Within DFT (r2SCAN), Ti5Si3C(10-11) (P63/mcm, hexagonal) (terminated by a half layer of Ti2C over TiSi) is found to have a surface formation energy of 2.3 J m⁻².
Within r2SCAN+U, Ba2FeO3F(102) (P4/nmm, tetragonal) (terminated by a half layer of O over Fe, a half layer of Ba, O, a half layer of O and F) is found to have a surface formation energy of 0.8 J m⁻².
Ta4MoFe(100) (P4/mmm, tetragonal) (terminated by a half layer of Ta2Mo over Ta2Fe) was studied in DFT (r2SCAN), where its surface formation energy equals 3.3 J m⁻².
Within DFT (r2SCAN), high-BaSi2O5(001) (terminated by a half layer of Ba over O) is found to have a surface formation energy of 0.7 J m⁻².
Mg3Ta2O8(001) (C2/c, monoclinic) (terminated by a half layer of Mg over 2 O) was studied in DFT (r2SCAN), where its surface formation energy equals 0.9 J m⁻².
Mg13Al14(310) (Im-3m, cubic) (terminated by Al over 2 Al (out of MgAl3), Mg, Mg2Al2, MgAl (out of MgAl3) and 2 Mg) was studied in DFT (r2SCAN), where its surface formation energy equals 0.9 J m⁻².
CaPdIn(101) (Pnma, orthorhombic) (terminated by CaPd over Ca) was studied in DFT (r2SCAN), where its surface formation energy equals 0.8 J m⁻².
BaFe2As2(103) (I4/mmm, tetragonal) (terminated by Fe over As) was studied in DFT (r2SCAN), where its surface formation energy equals 0.7 J m⁻².
Within DFT (r2SCAN), BaSr3Ti4O12(100) (I4mm, tetragonal) (terminated by a half layer of Ti4O8 over BaSr3O4) is found to have a surface formation energy of 1.3 J m⁻².
Within DFT (r2SCAN), Ti2Co3Ga(11-20) (P-3m1, trigonal) (terminated by Ti2Co3Ga over Ti2Co3Ga) is found to have a surface formation energy of 2.4 J m⁻².
Ni5Zn2Al(001) (I4/mmm, tetragonal) (terminated by a half layer of Zn over 2 Ni) was studied in DFT (r2SCAN), where its surface formation energy equals 2.1 J m⁻².
Cr5S8(11-1) (C2/m, monoclinic) (terminated by S over S and Cr) was studied in DFT (r2SCAN), where its surface formation energy equals 0.5 J m⁻².
Within DFT (r2SCAN), CaCu(001) (P21/m, monoclinic) (terminated by Ca over Cu) is found to have a surface formation energy of 0.9 J m⁻².
The (111) surface of GdMg3 (Fm-3m) (ending in half a plane of Mg over Mg and Gd) was studied in DFT (r2SCAN), where its surface formation energy equals 1.1 J m⁻².
Within DFT (r2SCAN), alpha-Bi2Mo3O12(001) (terminated by O over Bi (out of BiO), O (out of BiO), O, MoO2 and O) is found to have a surface formation energy of 0.4 J m⁻².
LiGaCl4(001) (P21/c, monoclinic) (terminated by 2 Cl over Li) was studied in DFT (r2SCAN), where its surface formation energy equals 0.1 J m⁻².
Sc3HfCo4(011) (Pmmm, orthorhombic) (terminated by a half layer of ScCo over ScCo and HfCo) was studied in DFT (r2SCAN), where its surface formation energy equals 2.3 J m⁻².
SrAs3(001) (C2/m, monoclinic) (terminated by Sr over As) was studied in r2SCAN+rVV10, where its surface formation energy equals 0.6 J m⁻².
Within DFT (r2SCAN), the (103) surface of YPd2Si2 (I4/mmm) (ending in Pd over Si) is found to have a surface formation energy of 1.4 J m⁻².
Within DFT (r2SCAN), SrIrIn6(011) (Pmma, orthorhombic) (terminated by Sr (out of SrIn2) over In, In, 2 In (out of SrIn2) and Ir) is found to have a surface formation energy of 0.7 J m⁻².
Within r2SCAN+rVV10, the (11-1) surface of C2H8Cl2CuN4 (C2/c) (ending in 3 N over H2N) is found to have a surface formation energy of 0.2 J m⁻².
Within DFT (r2SCAN), NiAs-type NiBi(10-10) (terminated by Bi over 2 Ni) is found to have a surface formation energy of 0.7 J m⁻².
A (201) slab of bismuthinite (Bi2S3) (Pnma, orthorhombic) (terminated by S over 2 Bi) was studied in r2SCAN+rVV10, where its surface formation energy equals 0.4 J m⁻².
Within DFT (r2SCAN), GaMo4Se8(100) (F-43m, cubic) (terminated by 4 Se over 2 Mo) is found to have a surface formation energy of 0.4 J m⁻².